First-principles data

## Ga2AlN3 [No. 36], ion: Li, by: interstitial, directions: 1
HSE06 (on a learned potential's structures, which DFT didn't relax again where its forces were small, with any size correction from that potential's own relaxations, and in HSE06's lattice) results
migration barrier for interstitial Li along the easiest path, by HSE06: 1.255 eV

## Ca2HfO4 [No. 55], ion: Li, by: interstitial, directions: 1
HSE06 (on a learned potential's structures, which DFT didn't relax again where its forces were small, with any size correction from that potential's own relaxations, and in HSE06's lattice) results
migration barrier for interstitial Li along the easiest path, by HSE06: 1.076 eV

## MgZn4O5 [P3m1], ion: Li, by: interstitial, directions: 1
a search for hops corrected in HSE06 (with a learned potential, which alone relaxed some or all structures) results
migration barrier for interstitial Li along the easiest path, by HSE06: 0.773 eV

## Y2Ge2O7 [P43212], ion: Li, by: interstitial, directions: 1
a search for hops corrected in HSE06 (with a learned potential, which alone relaxed some or all structures) results
migration barrier for interstitial Li along the easiest path, by HSE06: 1.154 eV